DFT results

Formula & System & Method & Remark & Result \\
\hline
bare Ru(0001) slab & dichlorobis(cyclopentadienyl)hafnium adsorbed on a full inhibitor layer of acetic acid (bound by AcOH → C2H3O2* + ½ H2; 7.6 per nm²), less one molecule per cell,, 10 Pa gas pressure, 1.57 nm² cell & transition-state theory on optB88-vdW//r²SCAN+rVV10 & not checked against measurements; with estimated vibrations & log10 of the equilibrium fractional coverage by the intact molecule, ignoring reactions (250 °C) -8.5 \\
a-HfO$_{2}$ with an OH site density of 6.7 sites/nm² & HfCl4 adsorbed on a full inhibitor layer of hexanethiol (bound by HexSH + OH* → C6H13S* + H2O; 4.2 per nm²), less one molecule per cell,, 10 Pa gas pressure, 1.19 nm² cell & transition-state theory on rev-vdW-DF2//r²SCAN+rVV10 & not checked against measurements; one patch of a glass that a learned potential made; with estimated vibrations & log10 of the equilibrium fractional coverage by the intact molecule, ignoring reactions (250 °C) -0.4 \\
Si0.5Ge0.5(100)-(2×1), with one Cl on each dimer atom & SiH2Cl2 adsorbed, 1.22 nm² cell, gas at 10 Pa & transition-state theory on optB88-vdW//r²SCAN+rVV10 & not checked against measurements; one random arrangement of the alloy & log10 of the equilibrium fractional coverage by the intact molecule, ignoring reactions (250 °C) -9.0 \\
a-SiO$_{2}$ with an OH site density of 4.1 sites/nm² & tricarbonyl(1,3-cyclohexadiene)ruthenium adsorbed on a full inhibitor layer of butylphosphonic acid (bound by BuPO3H2 + OH* → PC4H10O3* + H2O; 3.4 per nm²), 10 Pa gas pressure, 1.45 nm² cell & transition-state theory on ωB97M-V//r²SCAN+rVV10 & not checked against measurements; one patch of a glass that a learned potential made; the slab has a lower form; with estimated vibrations & log10 of the equilibrium fractional coverage by the intact molecule, ignoring reactions (250 °C) -8.0 \\
amorphous TiO2 with 4.1 OH per nm² & trichloro(cyclopentadienyl)hafnium adsorbed, 1.46 nm² cell, gas at 10 Pa & transition-state theory on r²SCAN+rVV10 & not checked against measurements; one patch of a glass that a learned potential made & log10 of the equilibrium fractional coverage by the intact molecule, ignoring reactions (250 °C) 0.0 \\
bare TiN(100) & bis(cyclopentadienyl)dihydridomolybdenum adsorbed on a full inhibitor layer of butanethiol (bound by BuSH → C4H9S* + ½ H2; 5.6 per nm²), 1.78 nm² cell, gas at 10 Pa & transition-state theory on rev-vdW-DF2//r²SCAN+rVV10 & not checked against measurements; the reference layer relaxed to a lower form; with estimated vibrations & log10 of the equilibrium fractional coverage by the intact molecule, ignoring reactions (250 °C) -10.6 \\
a-Ta$_{2}$O$_{5}$ with an OH site density of 4.7 sites/nm² & MoCl5 adsorbed, 10 Pa gas pressure, 1.27 nm² cell & transition-state theory on optB88-vdW//r²SCAN+rVV10 & not checked against measurements; includes a surface proton's move; one patch of a glass that a learned potential made; the slab has a lower form & log10 of the equilibrium fractional coverage by the intact molecule, ignoring reactions (250 °C) 0.0 \\
bare W(110) slab & HfCl4 adsorbed on a full inhibitor layer of iodoethane (bound by EtI → C2H4* + I* + ½ H2; 2.7 per nm²), 10 Pa gas pressure, 1.48 nm² cell & transition-state theory on optB88-vdW//r²SCAN+rVV10 & not checked against measurements; with estimated vibrations & log10 of the equilibrium fractional coverage by the intact molecule, ignoring reactions (250 °C) -7.6 \\
hydroxylated monoclinic ZrO2(-111), with 4.5 bridging OH per nm² & bis(tert-butylimido)bis(dimethylamido)molybdenum adsorbed, 1.33 nm² cell, gas at 10 Pa & transition-state theory on HSE06-D3(BJ)//r²SCAN+rVV10 & not checked against measurements; includes a rearrangement of the surface & log10 of the equilibrium fractional coverage by the intact molecule, ignoring reactions (250 °C) 0.0 \\
amorphous Si3N4 with 4.3 NH2 and 4.3 NH per nm² & (cyclopentadienyl)tris(dimethylamido)hafnium adsorbed on a full inhibitor layer of benzenethiol (bound by PhSH + NH2* → C6H5S* + NH3; 3.4 per nm²), less one molecule per cell,, 1.16 nm² cell, gas at 10 Pa & transition-state theory on r²SCAN+rVV10 & not checked against measurements; one patch of a glass that a learned potential made; the slab has a lower form; with estimated vibrations & log10 of the equilibrium fractional coverage by the intact molecule, ignoring reactions (250 °C) -7.8 \\
bare Cu(111) slab & trimethoxy(propyl)silane adsorbed, 10 Pa gas pressure, 1.48 nm² cell & transition-state theory on r²SCAN+rVV10 & - & log10 of the equilibrium fractional coverage by the intact molecule, ignoring reactions (250 °C) -2.9 \\
a-Al$_{2}$O$_{3}$ with an OH site density of 7.2 sites/nm² & WCl5 adsorbed on a full inhibitor layer of bis(dimethylamino)dimethylsilane (bound by SiMe2(NMe2)2 + H* → SiC4H12N* + C2H7N; 1.8 per nm²), less one molecule per cell,, 10 Pa gas pressure, 1.11 nm² cell & transition-state theory on rev-vdW-DF2//r²SCAN+rVV10 & not checked against measurements; one patch of a glass that a learned potential made; the slab has a lower form; with estimated vibrations & log10 of the equilibrium fractional coverage by the intact molecule, ignoring reactions (400 °C) -2.8 \\
bare Mo(110) slab & dicarbonyl(methylcyclopentadienyl)(nitrosyl)molybdenum adsorbed on a full inhibitor layer of bis(dimethylamino)dimethylsilane (bound by SiMe2(NMe2)2 → SiC6H17N2* + ½ H2; 2.0 per nm²), 10 Pa gas pressure, 1.54 nm² cell & transition-state theory on optB88-vdW//r²SCAN+rVV10 & not checked against measurements; with estimated vibrations & log10 of the equilibrium fractional coverage by the intact molecule, ignoring reactions (250 °C) -6.6 \\
Cu$_{2}$O(100) with a bridging OH density of 5.6 nm⁻², as a model of the native oxide on Cu & H2O adsorbed on a full inhibitor layer of aniline (bound by aniline + OH* → C6H6N* + H2O; 4.2 per nm²), 10 Pa gas pressure, 1.43 nm² cell & transition-state theory on rev-vdW-DF2//r²SCAN+rVV10 & r2SCAN+rVV10 missed its lab check on layers' densities and losses & log10 of the equilibrium fractional coverage by the intact molecule, ignoring reactions (250 °C) -8.3 \\
silicon (100) surface, 2×1 dimer reconstruction, with one chlorine atom on each dimer atom & HfCl4 adsorbed, 10 Pa gas pressure, 1.18 nm² cell & transition-state theory on rev-vdW-DF2//r²SCAN+rVV10 & not checked against measurements & log10 of the equilibrium fractional coverage by the intact molecule, ignoring reactions (250 °C) -10.3 \\
OH-terminated a-WO$_{3}$ (4.1 OH/nm²) as a model for tungsten native oxide & MoO2Cl2 adsorbed on a full inhibitor layer of bis(dimethylamino)dimethylsilane (bound by SiMe2(NMe2)2 + 2 H* → SiC4H13N* + C2H7N; 2.0 per nm²), less one molecule per cell,, 10 Pa gas pressure, 1.46 nm² cell & transition-state theory on r²SCAN+rVV10 & not checked against measurements; one patch of a glass that a learned potential made; with estimated vibrations & log10 of the equilibrium fractional coverage by the intact molecule, ignoring reactions (400 °C) -3.3 \\
AlN(0001) with 3/4 ML NH$_{2}$ and 1/4 ML NH$_{3}$ on the top-layer Al atoms & (1,3-cyclohexadiene)(p-cymene)ruthenium adsorbed, 10 Pa gas pressure, 1.00 nm² cell & transition-state theory on r²SCAN+rVV10 & not checked against measurements; crowded by its periodic images; the polar slab has an unscreened field & log10 of the equilibrium fractional coverage by the intact molecule, ignoring reactions (250 °C) -6.3 \\